{"formula": "trigonal Zr2PtS6", "sg": "P-31m", "case": "+2% (0001) biaxial strain", "xc": "HSE06+BSE", "50th-percentile optical transition energy [eV]": 3.975}
{"formula": "rhombohedral Y2MnCo3", "sg": "R-3m", "xc": "N12", "electronic DOS in a window of about ±0.2 eV centered on the Fermi energy [states/eV per atom]": 0.985, "spin polarization P close to the Fermi level [%]": -2.07, "maximum site-projected spin moment [μB]": 2.155}
{"formula": "Pb5HgS6", "sg": "C2/m", "case": "-1.6% biaxial strain in the (001) plane", "xc": "r²SCAN", "cell volume per atom [Å³ per atom]": 25.4}
{"formula": "rhombohedral BiVH6", "sg": "R-3", "xc": "r²SCAN", "magnetic moment per atom [μB/atom]": 0.25}